Simulation summary

According to ωB97X-D3(BJ), gaseous TiCl3(dmp)⁺ (doublet, cation of: trichloro(3-dimethylaminopropyl)titanium) (remark: the ion is at best metastable) has a narrowest Cl–Ti–Cl angle of 103 deg, a maximum Cl–Ti–Cl valence angle of 118 deg, a min ∠Cl-Ti-N of 97 deg and a widest angle at titanium between Ti–Cl and Ti–N bonds of 116 deg.